Calculated properties

formula  space group  system  method  remark  result  experimental value
ordered Sn₀.₁₂₅Si₀.₈₇₅  P2₁/m  -  rev-vdW-DF2  -  density of states within about 0.4 eV of the Fermi level 0.126 states/eV per atom  -
(11-20)-oriented C40 titanium disilicide surface  P6₂22  thickness t = 8.6 Å  HSE  -  work function 4.1 eV  TiSi2 (Fddd): work function = 3.95 eV
Pd₃Pt₁₂Cr  P4/mmm  -  GGA-PBEsol  -  formation energy -0.1 eV per atom  -
Al₂Si₂SO₅  Cm  -  Hartree-Fock  -  volume 12 Å³ per atom  -
(10-10)-oriented AlCu₂ surface  P-3m1  thickness t = 7.1 Å  HSE  doubtful: it includes the strain energy of another functional's geometry  surface energy 1.5 J/m²  -
Pt₂Si₃  P6₃/mmc  -  OFR2  -  density of states within about 0.4 eV of the Fermi level 0.263 states/eV per atom  -
Ti₂WSi₂C₅  R3m  W_Si (q = 0) defect (site 1 of 2), 40 atoms per supercell  HSE  doubtful: the average over energy may be far from the value at the Fermi level itself, and can even change the other way  density of states within about 0.4 eV of the Fermi level 0.244 states/eV per atom  -
Li2SrAsH  Cmcm  (100) surface, 8.4 Å film  LDA (VWN)  doubtful: it includes the strain energy of another functional's geometry  surface energy 0.8 J/m²  -